Computed values

Compound  Case  Method  Remark  Result
thermal AB-cycle ALD of Mo₅Si₃ (A = MoBr₄, B = Si₂H₆) on Si-terminated Mo₅Si₃(110)  doses: 10 Pa for 2 s then 100 Pa for 10 s, with 5 s purges  a mean-field microkinetic model on r²SCAN+rVV10//rev-vdW-DF2 (worse than guessing on published processes)  this model missed its lab check; growth from the precursor alone may be false; some by-products' volatility is assumed; no growth of Mo5Si3; that may be false, as this functional puts deposition too far uphill  net growth per cycle (GPC) of Mo at 100 °C 0.00 atoms/nm²; net growth per cycle (GPC) of Si at 100 °C 0.00 atoms/nm²; net growth per cycle (GPC) of Mo at 200 °C 0.00 atoms/nm²; net growth per cycle (GPC) of Si at 200 °C 0.00 atoms/nm²; net growth per cycle (GPC) of Mo at 300 °C 0.00 atoms/nm²; net growth per cycle (GPC) of Si at 300 °C 0.00 atoms/nm²
thermal ALD cycle Mo(C₆H₆)₂/purge/O₃/purge/H₂/purge for Mo growth on Mo(110)  doses: 10 Pa for 2 s then 100 Pa for 10 s then 100 Pa for 10 s, with 5 s purges  a mean-field microkinetic model on r²SCAN+rVV10//rev-vdW-DF2 (worse than guessing on published processes)  this model missed its lab check; the model has no sink for the precursor's carbon, so any that stays limits growth; saturation is unsure, as dense layers rebuild the surface; unlimited, CVD-like growth from an endless supply of gas, with solid MoC favoured  net growth per cycle (GPC) of Mo at 300 °C 580 atoms/nm²
thermal ALD of Mo2N on Mo/N-terminated β-Mo2N(001) from Mo((CH3)3CN)2(N(CH3)2)2, then NH3  doses: 10 Pa for 2 s then 100 Pa for 10 s, with 5 s purges  a mean-field microkinetic model on RPBE//rev-vdW-DF2 (worse than guessing on published processes)  this model missed its lab check; the model lacks some of a nitride's states, so a lack of growth may be false; the model has no sink for the precursor's carbon, so any that stays limits growth; saturation is unsure, as dense layers rebuild the surface; no growth of Mo2N; that may be false, as this functional puts deposition too far uphill  net growth per cycle (GPC) of Mo at 100 °C 0.00 atoms/nm²; net growth per cycle (GPC) of N at 100 °C 0.00 atoms/nm²; net growth per cycle (GPC) of Mo at 200 °C 0.00 atoms/nm²; net growth per cycle (GPC) of N at 200 °C 0.00 atoms/nm²; net growth per cycle (GPC) of Mo at 300 °C 0.00 atoms/nm²; net growth per cycle (GPC) of N at 300 °C 0.017 atoms/nm²
thermal atomic layer deposition of MoSi₂ from MoO₂Cl₂ followed by SiHCl₃ and then H₂ on the Mo/Si-terminated (110) surface of tetragonal MoSi₂  doses: 10 Pa for 2 s then 100 Pa for 10 s then 100 Pa for 10 s, with 5 s purges  a mean-field microkinetic model on rev-vdW-DF2 (worse than guessing on published processes)  this model missed its lab check; some by-products' volatility is assumed; no growth of MoSi2, with solid SiO2 favoured; that may be false, as this functional puts deposition too far uphill  net growth per cycle (GPC) of Mo at 100 °C 0.00 atoms/nm²; net growth per cycle (GPC) of Si at 100 °C 0.00 atoms/nm²; net growth per cycle (GPC) of Mo at 200 °C 0.072 atoms/nm²; net growth per cycle (GPC) of Si at 200 °C 0.14 atoms/nm²